First-principles data

Crystal	Space group	System	Theory	Remark	Surface energy [J/m2]
CsK2YNb2O8	P3m1	(01-12) surface	r2SCAN meta-GGA	perhaps lowered by a distortion	0.59
Tl2Cu2ZrTiTe6	C2/m	(401) surface	DFT (PBEsol)	-	0.25
hexagonal YIrZn intermetallic	#189	(10-11) slab	r2SCAN meta-GGA	-	1.41
tetragonal ZnGa2GeP4	#82	(110) slab	r2SCAN meta-GGA	may be polar	0.95
palmierite-type Ba3Nb2O8	-	(01-12) slab	r2SCAN meta-GGA	-	0.66
tetragonal NbW9 intermetallic	#123	(001) slab	r2SCAN meta-GGA	-	3.79
hexagonal YMgIr intermetallic	#189	(11-21) slab	r2SCAN meta-GGA	-	1.24
tetragonal NaCuTa2O6 (sodium copper tantalum oxide)	#137	(001) slab	r2SCAN meta-GGA	-	1.26
cubic antiperovskite Mg3PN	-	(310) slab	r2SCAN meta-GGA	-	1.34
triclinic Ta2N3F	#2	(11-1) slab	r2SCAN meta-GGA	-	1.02
Na3CuTa4O12	Pm	(001) surface	r2SCAN meta-GGA	-	1.25
V4N	P3121	(01-17) surface	r2SCAN meta-GGA	-	2.22
trigonal Zr2Ta2GaB6 (zirconium tantalum gallium boride)	#156	(01-14) slab	r2SCAN meta-GGA	-	2.44
rhombohedral TaW2B6 (tantalum tungsten boride)	#166	(0001) slab	r2SCAN meta-GGA	-	2.80
orthorhombic TmNi2RuBe2 intermetallic	#65	(221) slab, NSP calculation	DFT-LDA	-	2.51
tetragonal Mg2Pd8P (magnesium palladium phosphide)	#123	(001) slab	r2SCAN meta-GGA	-	1.48